Computed values

Sr2LaBi2F13 in Cm, NM calculation
functional: DFT-PBE
density: 5.82 g cm⁻³
cohesive energy: 4.79 eV/atom

LaSc(BO3)2 in R-3c
functional: DFT-PBE
formation enthalpy: -3.05 eV/atom

Li3Mn6As5 in Imm2
functional: DFT (r2SCAN)
formation enthalpy: -0.56 eV/atom

CoTeS8 in P1
functional: DFT-PBE
density: 2.64 g cm⁻³
cohesive energy: 3.25 eV/atom